Calculated properties

germanium-doped Hf₀.₅Zr₀.₅O₂, monoclinic P21/c polymorph, 6.25% cation-site doping, -2% biaxial strain relative to the polar phase's (111) plane, lowest-energy orientation for this phase, one Hf₁₅Zr₁₅Ge₂O₆₄ SQS cell
functional: r2SCAN+rVV10
remark: the monoclinic phase is strongly distorted
mean Born effective charge of Ge: 4.37 e
mean Born effective charge of Hf: 5.17 e
mean Born effective charge of Zr: 5.28 e
mean Born effective charge of O: -2.59 e